## CrAl4 [Cm, #8]
r²SCAN results
density: 3.58 g/cm³
energy above competing phases: 58 meV/atom
cohesive energy: 3.68 eV/atom
states at Fermi level: 0.27 per eV per atom

## HgCdAsBr [Pmma]
vdW-DF3-opt2 results
density: 6.24 g/cm³
energy above competing phases: 39 meV/atom

## Zn16GeSi16Sb31 [C2]
HSEsol results
density: 5.20 g/cm³
energy above competing phases: 52 meV/atom

## D022-ScAl3 [I4/mmm]
r2SCAN+rVV10 results
density: 2.99 g/cm³
cohesive energy: 4.24 eV/atom
states at Fermi level: 0.469 per eV per atom
experimental value: ScAl3 (Pm-3m): density = 3.032 g/cm³ (X-ray density)

## sulvanite-type copper tantalum telluride
r2SCAN+rVV10 results
density: 7.11 g/cm³
energy above competing phases: -72 meV/atom
cohesive energy: 4.11 eV/atom

## La3Mg7In4 [Immm, #71]
r2SCAN+rVV10 results
density: 4.73 g/cm³
energy above competing phases: 36 meV/atom
cohesive energy: 2.94 eV/atom
states at Fermi level: 0.40 per eV per atom

## La2ZnO4 [Pnma, #62]
r2SCAN+D4 results
density: 5.66 g/cm³
energy above competing phases: 48 meV/atom

## Hf2VFeAl2 [Amm2, #38]
r²SCAN results
density: 8.77 g/cm³
energy above competing phases: 54 meV/atom
cohesive energy: 5.22 eV/atom
states at Fermi level: 0.69 per eV per atom